Simulation summary

With r²SCAN, we obtain for a Nb$_{4}$SnSe$_{8}$(001) slab in F-43m (10.5 Å film) a CBM depth below vacuum of 4.7 eV. Calculations on a Cs$_{4}$RhO$_{4}$(010) slab in C2/m (6.6 Å film) with HISS yield a CBM depth below vacuum of 0.5 eV. With GGA-PBEsol, we obtain for a ZnGa$_{4}$As$_{4}$S(11-20) slab in R3m (4.0 Å film) a CBM depth below vacuum of 3.7 eV. With HISS, we obtain for a CuSnSbSe$_{3}$(010) slab in P2$_{1}$/m (10.0 Å film) a CBM depth below vacuum of 4.4 eV. Calculations on the (010) surface of NiWO4 in P21/c (4.7 Å film) with HSE yield a CBM depth below vacuum of 4.6 eV. Calculations on a baddeleyite-type scandium oxyfluoride(010) slab (7.7 Å film) with GGA-PBEsol yield a CBM depth below vacuum of 1.1 eV. With HSE, we obtain for the (11-20) surface of LiTl2GaF6 in P-3m1 (8.8 Å film) a CBM depth below vacuum of 2.1 eV. Calculations on a (10-10) slab of Rb$_{2}$AgRhCl$_{6}$ (about 12 Å thick (on the ordered crystal's own axes)) with GGA-PBEsol yield a CBM depth below vacuum of 3.5 eV. With HSE, we obtain for a La$_{3}$NPBi(010) slab in P2$_{1}$/m (8.6 Å film) a CBM depth below vacuum of 2.2 eV. With r2SCAN+D3(BJ)+SOC, we obtain for the (110) surface of Cs3IrH6 in Fm-3m (9.5 Å film) a CBM depth below vacuum of 1.3 eV. With r2SCAN+rVV10, we obtain for an atomically thin sheet of PtSn$_{2}$Nb$_{2}$S$_{10}$ in Cm (1 layer) a CBM depth below vacuum of 5.8 eV. With r2SCAN+D3(BJ), we obtain for a sheet of TaO2I in Cmcm (2 layers) a CBM depth below vacuum of 4.8 eV. With HISS, we obtain for a Tl$_{2}$ZnF$_{4}$(100) slab in I4/mmm (6.2 Å film) a CBM depth below vacuum of 2.7 eV. Calculations on an In$_{3}$P$_{2}$Sb(110) slab in Cmc2$_{1}$ (8.4 Å film) with HSE yield a CBM depth below vacuum of 3.6 eV. With SCAN+rVV10, we obtain for an Al$_{3}$BN$_{2}$P$_{2}$(11-20) slab in P3m1 (8.2 Å film) a CBM depth below vacuum of 3.6 eV. Calculations on a Ga$_{2}$AlAsSe$_{3}$(010) slab in Cm (5.8 Å film) with r²SCAN (remark: doubtful: the cell's symmetry or starting geometry may have kept it from a lower structure) yield a CBM depth below vacuum of 4.4 eV. Calculations on a Rb$_{2}$AgVSe$_{4}$(100) slab in Fddd (7.4 Å film) with r²SCAN yield a CBM depth below vacuum of 4.0 eV. With HSEsol, we obtain for the (10-10) surface plane of Bi2CeLi3 in #164 (film thickness 12.1 Å) a CBM depth below vacuum of 3.7 eV. With HSE, we obtain for an atomically thin sheet of SnPtO$_{4}$ a CBM depth below vacuum of 4.7 eV. With MS0, we obtain for a LiAuS$_{2}$(100) slab in C2/m (6.7 Å film) a CBM depth below vacuum of 5.0 eV. With vdW-DF3-opt1, we obtain for the (100) surface of MgSeO4 in I-4 (5.4 Å film) a CBM depth below vacuum of 4.6 eV. With r2SCAN+D3(BJ), we obtain for a MgBeZnTe$_{3}$(11-20) slab in P3m1 (10.6 Å film) a CBM depth below vacuum of 3.2 eV. With HSE, we obtain for the (10-10) surface of In2AlAs3 in P63mc (7.3 Å film) a CBM depth below vacuum of 3.7 eV. With GGA-PBEsol, we obtain for a GaAl$_{3}$As$_{2}$Sb$_{2}$(11-20) slab in P3m1 (8.3 Å film) a CBM depth below vacuum of 3.9 eV.